Simulation summary

r²SCAN+rVV10 run on free-standing (001) slab of tetragonal (P42/nmc) ZrO2 with 7 cation layers, indexed with a = 3.6 Å, b = 3.6 Å, c = 5.2 Å, no adsorbates (remark: not checked against measurements) finished: ⟨dM–O⟩ for surface μ_2-O = 2.03 Å, average Bader charge of surface O_2c = -1.27 e, ⟨dM–O⟩ for surface μ_4-O = 2.25 Å, average Bader charge of surface O_4c = -1.34 e
r²SCAN+rVV10 run on a free-standing (111) film of 5 cation layers cut from polar orthorhombic (Pca21) HfO2, polar axis c, at -1.5% biaxial strain, with 1 × (OH⁻ added on the positive face and H⁺ added on the negative face) per 44 Å² cell (remark: not checked against measurements) finished: ⟨dM–O⟩ for μ_2-O at the negative polar surface = 1.99 Å, average Bader charge of O bonded to 2 cations at the negative polar face = -1.27 e, ⟨dM–O⟩ for μ_3-O at the negative polar surface = 2.12 Å, average Bader charge of O bonded to 3 cations at the negative polar face = -1.33 e, ⟨dM–O⟩ for μ_4-O at the negative polar surface = 2.16 Å, average Bader charge of O bonded to 4 cations at the negative polar face = -1.33 e